Computed values

Within r2SCAN, the 10 non-hydroxyl O atoms (those within 4 Å of the defect) at interstitial H (charge -1; as a hydroxyl; nearest metals Zn at 2.2 Å, Zn at 2.4 Å, Zn at 2.4 Å, Zn at 2.4 Å and Zn at 2.8 Å) in Ga-Zn-O in the amorphous phase (Ga:Zn at. ratio 1:5) (remark: not checked against measurements; a learned potential made the glass; it may ionize in a larger cell; metals trap two of the electrons, and in HSE06 such forms are almost never as stable as charge +1; includes a lasting rearrangement of the glass; without the cell's charged background, about 0.2 eV higher per unit of positive charge) is found to have a mean initial-state chemical shift in O 1s binding energy with respect to the same sites in the defect-free host of -0.08 eV. Mo on Si's site at the 90° Shockley partial in Si (space group Fd-3m) (Burgers vector 1/6⟨112⟩, line along ⟨110⟩, glide plane (111), core structure: glide set, with the single-period reconstruction, one defect per 15.4 Å of line) was studied in r2SCAN (remark: this method missed its lab check), where its dislocation binding energy with the Fermi level at the middle of the band gap, positive if attractive, defect charge 0 in the bulk and -1 at the dislocation core equals 1.07 eV, its defect–dislocation interaction energy at defect charge q = 0, with attraction counted as positive equals 1.06 eV and its defect–dislocation interaction energy at defect charge q = -1, with attraction counted as positive equals 1.50 eV. A pair made of a Lu substitutional on Hf and a Ta substitutional on Hf (Lu_Hf–Ta_Hf) in m-HfO2 (charge -1, spin 1/2, about C1 symmetry, nucleus: O with 3 Hf at 2.11 to 2.27 Å and 1 Ta at 2.20 Å, 2.2 Å from the atom with the most spin) was studied in r²SCAN on HSE06 geometries (remark: the sign means little, as η is near 1), where its quadrupolar coupling constant χ of oxygen-17 equals 1.06 MHz. Within HSE06 on r²SCAN geometries, P on Ga's site at the Ga core of the 90° Shockley partial in GaAs (space group F-43m) (Burgers vector 1/6⟨112⟩, line along ⟨110⟩, glide plane (111), core structure: glide set, with the double-period reconstruction, one defect per 16.0 Å of line) (remark: not checked against measurements; includes the potential of a charged line, which depends on the cell) is found to have a charge transition level ε(+2/+1) at the dislocation core, relative to the bulk VBM of 0.86 eV and a charge transition level ε(+1/0) at the dislocation core, relative to the bulk VBM of 0.98 eV. Within rev-vdW-DF2, Al(N(CH3)2)2(C5H5) on the Al-terminated (100) facet of NiAl (remark: an adsorbate's ring lies on the surface, and has nearly left its metal) is found to have a C-C bond length of the adsorbed species of 1.55 angstrom and an Al–C bond distance in the adsorbate of 1.98 angstrom. Within HSE06-D3(BJ)//r²SCAN+rVV10, a neutral N atom on C's site in H-saturated 3C-SiC(001) (2×1) surface (periodic surface cell, 1.52 nm²) (remark: r2SCAN+rVV10 missed its lab check; its electronic state is in doubt) is found to have a segregation energy E(L2) − E(L8) of 0.19 eV, a segregation energy from the eighth atomic layer to the fourth atomic layer (between the dimer rows) (negative if favourable) of 0.12 eV, a segregation energy from the eighth atomic layer to the fourth atomic layer (under a dimer row) (negative if favourable) of 0.10 eV and an E_seg(8→6) (negative = favourable) of 0.07 eV. Within HSE06, a pair made of a Mg substitutional on Hf and a W substitutional on Hf (Mg_Hf–W_Hf) in ZrHfO4 (space group Pc, No. 7) (polar orthorhombic phase, Hf and Zr in alternate (001) planes, charge -1, spin 1/2, about C1 symmetry, nucleus: O with 1 W at 2.06 Å, 2 Zr at 2.17 to 2.30 Å and 1 Hf at 2.29 Å, 2.06 Å from the atom with the most spin) is found to have a ¹⁷O A-tensor eigenvalue of smallest magnitude of 4.69 MHz, a ¹⁷O principal hyperfine coupling constant (middle by magnitude) of 6.07 MHz, a principal component of A(¹⁷O) with the largest absolute value of -9.57 MHz and a core spin-polarisation contribution to A_iso(¹⁷O) of 2.21 MHz. MoF6 adsorbed on the hydroxylated (010) surface of β-Ga2O3 bearing 5.8 terminal OH/nm² and 5.8 bridging OH/nm² (intact molecule, surface coverage 0.73 nm^-2) was studied in r²SCAN+rVV10 (remark: at best metastable, as a reacted form is lower in r2SCAN+rVV10; a bond of the surface opens), where its shortest bond from adsorbate F to surface Ga equals 2.01 angstrom, its shortest bond from adsorbate Mo to surface O equals 1.81 angstrom and its largest adsorption-induced change in Mo-F bond length equals 0.269 angstrom.